Simulation summary

the reaction Ru(C6H6)(chd)* → Ru(chd)* + C6H6* on Al-terminated RuAl(100) precovered with 16.1 H per nm², 1.61 nm² cell, chd: 1,3-cyclohexadiene | RPBE//rev-vdW-DF2 (remark: DFT didn't follow the whole path; it binds differently on the clean surface; the clean surface's value is doubtful) | coverage-induced shift of the transition-state energy from its clean-surface value, both relative to the gas phase -0.66 eV
hexagonal lanthanum(III) oxide [P-3m1], substitutional Hf on the La site paired with H in an interstitial position, charge -1, spin 1/2, about Cs symmetry, nucleus: La with 7 O at 2.33 to 2.76 Å, 4.07 Å from the atom with the most spin, mean of 2 alike | PBEsol on HSE06 geometries (remark: hardly checked against measurements for such a metal; a lower, rearranged state exists; the cell is far too small for this state; the orbital term is left out, and may be large; the isotropic part lacks core polarization) | ¹³⁹La Fermi contact hyperfine coupling 12.1 MHz | anisotropic ¹³⁹La hyperfine coupling constant b (A∥ = a + 2b) 0.26 MHz
ZnO (wurtzite), Li content 8.33% and B content 8.33% of cation sites, zero stress, single Zn40Li4B4O48 SQS, lowest-energy unconstrained switching path found, 48 f.u. reversed | r2SCAN+rVV10 (remark: not checked against measurements) | ferroelectric switching barrier 60.7 meV per formula unit
reaction HCOOH* → HCO* + OH* on Ru(0001) precovered with 3.1 Me-amd per nm², 1.59 nm² cell, Me-amd: N,N'-dimethylacetamidinate | harmonic transition-state theory on RPBE//rev-vdW-DF2 (remark: the reactant is unbound in this method, so this means little) | log10 of the forward rate constant in s⁻¹ at 200 °C -0.8 | log10 of the forward rate constant in s⁻¹ at 300 °C 1.3 | log10 of the forward rate constant in s⁻¹ at 400 °C 2.8
breaking of the Ga-As bond in a cluster model of GaAs, Ga(OH)2(H2O)-AsH2, on reaction with H2SO4 in the aqueous phase, microsolvated by 3 additional H2O, c(preassociated etchant) = 1 mol/L, entering ligand first adds to the metal center | PBE0-D3(BJ)/SMD//B3LYP-D4 (remark: this method missed its lab check; includes the metal's uptake of water; the metal may hold too few waters) | ΔG(INT1) relative to the separated reactants, bond intact and no new ligand but water on the metal, 25 °C -10.2 kJ/mol
tantalum mononitride (TaN) [Fm-3m], (100) cleavage, cleaved between atomic layers 2.20 Å apart, each surface terminated by both Ta and N | DFT (r2SCAN) (remark: not checked against measurements; in r2SCAN the structure is unstable, or nearly so, even before it's strained; r2SCAN probably overstates the clean faces' magnetism; the slab has begun to turn into another phase) | ideal work of separation W_sep to create two unrelaxed surfaces 3.74 J/m^2 | unrelaxed cleavage energy per broken bond 1.13 eV
step 1,3-cyclohexadiene* → cyclo[CH2CHCHCHCHCH]* + H* on Ir(111) bearing a precoverage of 6.8 Cl atoms per nm², 1.03 nm² cell, chd: 1,3-cyclohexadiene | harmonic transition-state theory on r2SCAN+rVV10//rev-vdW-DF2 (remark: the same calculation in rev-vdW-DF2 missed its lab check on clean surfaces' barriers; the barrier may be too high, as the path starts above the reactants' lowest state; the layer rearranges into a higher form than its reference, and a lower one may exist; may be too fast, as any rise to the separated fragments isn't counted) | log10 of the forward rate constant in s⁻¹ at 200 °C 8.1 | log10 of the forward rate constant in s⁻¹ at 300 °C 9.0 | log10 of the forward rate constant in s⁻¹ at 400 °C 9.6
H-terminated Si(001)-(2×1), those unreacted Si-H bonds that were held in place (14 per cell) around the step BH3(g) + H* → BH2* + H2(g) (at a surface Ge atom next to Si), simulation cell of 2.4 nm² | finite-field PBEsol (remark: not checked against measurements; the product may have lower forms; each bond is taken as a local mode) | ΣI_IR of their stretches (after the step, E ∥ surface normal) 173 km/mol
AuAl2 [Fm-3m], free-standing 2.9 nm thick (100) film, 19 atomic layers, both faces Al-terminated, 300 K, current along [011] | PBEsol + non-self-consistent spin-orbit coupling on rescaled r2SCAN geometries (remark: not checked against measurements) | Sharvin conductance per width G_Sh/W at a Fermi-level offset of -0.2 eV 23.7 G₀/nm | Sharvin conductance per width G_Sh/W at a Fermi-level offset of -0.1 eV 23.2 G₀/nm | Sharvin conductance per width G_Sh/W at a Fermi-level offset of +0.1 eV 24.0 G₀/nm | Sharvin conductance per width G_Sh/W at a Fermi-level offset of +0.2 eV 22.4 G₀/nm
a-InGaZnO (In:Ga:Zn = 4:1:1), O atom (neighbours Zn at 1.97 Å (which has 5 O), Ga at 1.97 Å (4 O), In at 2.19 Å (3 O), In at 2.22 Å (6 O); 3.6 Å from the defect) at an O vacancy (charge 0; the missing O was bonded to 3 In; nearest metals In at 1.5 Å, In at 2.3 Å, In at 2.8 Å, In at 3.8 Å and In at 3.9 Å) | DFT (r2SCAN) (remark: such values missed their lab check; a learned potential made the glass; includes a lasting rearrangement of the glass) | oxygen-17 quadrupolar coupling C_Q 2.10 MHz | quadrupolar asymmetry parameter η_Q 0.79
freestanding (111)-oriented cubic fluorite CeO2 (Fm-3m) film 6 cation layers thick, unpassivated slab, 1×2 in-plane supercell, 1 Hf in place of Ce per 102 Å², dopants mid-slab | one-shot HSE06 on r2SCAN+rVV10 orbitals and geometries (remark: not checked against measurements) | solution energy (taking up monoclinic HfO2 and giving off fluorite CeO2) 0.808 eV per Hf
the gas-phase ligand exchange RuOF4 + TiCl4 → RuOClF3 + TiCl3F | transition-state theory with Eckart tunneling on ωB97M-V//ωB97X-D3(BJ) (remark: not checked against measurements) | common logarithm of the limiting high-pressure reaction probability per collision at 100 °C -6.7 | common logarithm of the limiting high-pressure reaction probability per collision at 200 °C -6.3 | common logarithm of the limiting high-pressure reaction probability per collision at 300 °C -6.1 | common logarithm of the limiting high-pressure reaction probability per collision at 400 °C -5.9